Computed values

With LDA (SIESTA, unrelaxed, minimal basis), we obtain for a Σ11(113) grain boundary in copper with sulfur occupying interstitial position 1 a specific resistance of 2.245 fΩ m².